DFT results

crystal  space group  theory  result
monoclinic As$_4$Ti$_3$VZr$_4$  C2/m  PET-MAD-S 1.6 (machine-learned potential)  formation energy -1.09 eV per atom
hexagonal AuNiO$_2$  P6$_3$/mmc  r2SCAN  density 10.48 g/cm³; mean distance to the nearest neighbour 1.984 Å; lattice constant a 2.956 Å; lattice constant c 12.04 Å; mean distance from the Ni site to its 6 nearest neighbours 1.968 Å